Calculated properties

r²SCAN gives a (1 0 0) slab of Pb$_{3}$Sn$_{2}$SSe$_{4}$ [I4/mmm] (4.2 Å film) a specific surface energy of 0.18 J/m².
r²SCAN predicts that Mn$_{3}$Ir$_{2}$Se$_{8}$ [C2/m] (remark: not the ground state) has a ρ$_{calc}$ of 6.845 g/cm3, a mean nearest-neighbour (NN) spacing of 2.511 angstrom, an a-axis length of 12.64 angstrom, a b lattice parameter of 7.351 angstrom, a c lattice constant of 6.533 angstrom and an angle β between the conventional lattice vectors a and c of 109.2 deg.
GGA-PBEsol gives a silicon-on-phosphorus substitution in In$_{7}$P$_{3}$As$_{4}$ [R3] (1 in 6) a calculated gap between the highest occupied and lowest unoccupied levels of 0.000 eV.
r²SCAN predicts that a (11$\bar{2}$0) slab of NiAgAl$_{3}$ [R3m] (8.5 Å film) has a calculated band gap of 0.00 eV.
r²SCAN gives MgCu4Bi [F-43m] an a-axis length of 7.160 angstrom.
MS0 gives a titanium-on-scandium substitution in KSc$_{2}$F$_{7}$ [Cmmm] (25% Ti) a total spin moment m$_{s}$ of the cell of 1 Bohr magnetons and a maximum local spin moment of 0.925 Bohr magnetons.
AM05 gives a neutral Lu vacancy in LuBiO4 [C2/c] (24-atom cell, from the pure elements) (remark: doubtful: it includes the strain energy of another functional's geometry) a ΔE$_{f}$ of 15.00 eV.
PET-MAD-S 1.6 (machine-learned potential) gives RhAu3Cu4 [C2/m] an atomic volume of 14.1 A^3/atom.
r²SCAN gives a neutral H interstitial in Sc4In3N7 [Imm2] (28-atom cell) a greatest distance moved by any host atom of 0.276 angstrom.
HSE06+D3(BJ) predicts that a selenium-on-chlorine substitution in ReCl$_{2}$Br$_{2}$ [Immm] (1 in 12) has a calculated gap between the highest occupied and lowest unoccupied levels of 0.782 eV, a total spin moment m$_{s}$ of the cell of 1 Bohr magnetons and a maximum local spin moment of 1.381 Bohr magnetons.
r²SCAN gives HfMoZr6O16 [I222] an atomic volume of 14.1 A^3/atom.
GGA-PBEsol predicts that Pt$_{8}$PdCu$_{2}$ [C2/m] has a compression modulus of 260 GPa.
HSE06 gives the (110) surface of NiCu4Al5 [P4/mmm] (8.3 Å film) a DOS near E$_{F}$ (about ±0.2 eV) of 0.227 states/eV per atom.
r2SCAN+rVV10 predicts that a bromine-on-oxygen substitution (3-fold site) in BaNiSe$_{2}$O$_{8}$ [R$\bar{3}$] (1 in 32) has a calculated largest gap near E$_{F}$ of 1.173 eV and a calculated gap between the highest occupied and lowest unoccupied levels of 0.962 eV.
HSE06 predicts that a neutral interstitial hydrogen atom in ScSeS [C2/m] (36-atom cell) has a calculated largest gap near E$_{F}$ of 0.754 eV.
r²SCAN predicts that a cadmium-on-aluminum substitution (12-fold site) in CoAg$_{2}$Al$_{2}$ [I4mm] (1 in 10) has an a-axis length of 3.011 angstrom, a c lattice constant of 16.58 angstrom, an average distance from the impurity site to the 12 nearest atoms of 2.897 angstrom and a lattice volume change on a per-atom basis of 1.386 %.
r²SCAN predicts that a molybdenum-on-zirconium substitution (16-fold site) in Zr$_{2}$CoGa [P2$_{1}$/m] (1 in 16) (remark: doubtful: it includes the strain energy of another functional's geometry) has an energy of substitution of 1.52 eV.
HSE06 gives a (0 1 0) slab of K$_{2}$AgAuS$_{2}$ [C2/m] (9.5 Å film) a calculated band gap of 2.97 eV.
r²SCAN gives the (100) surface of γ-TeO2 [P212121] (8.6 Å film) an electron affinity of 3.89 eV.
r²SCAN predicts that a neutral vacancy on the germanium sublattice in Na$_{6}$CdGe$_{2}$ [C2/m] (36-atom cell) has a greatest distance moved by any host atom of 0.465 angstrom.
GGA-PBEsol predicts that a neutral I-on-Pd antisite in Rb2PdI6 [I4/m] (36-atom cell, from the pure elements) (remark: doubtful) has a ΔE$_{f}$ of 1.43 eV.
PBEsol+D3 gives a (11$\bar{2}$0) slab of CdZn$_{3}$Te$_{4}$ [R3m] (8.7 Å film) an ionisation energy of 5.32 eV.
BLYP gives Zr substituting for Ta (site 3 of 3) in Ta3TiVC5 [R3m] (1 in 12) (remark: doubtful: the cells may differ in a second way, such as a distortion that only some of them made, so their differences needn't come from the stated change) a DOS near E$_{F}$ (about ±0.4 eV) of 0.339 states/eV per atom.
LDA gives Cs7KCd4Pb4 [Cm] (middle pair) (remark: doubtful: it includes the strain energy of another functional's geometry) an energy of the pair relative to the two isolated defects of -0.004 eV.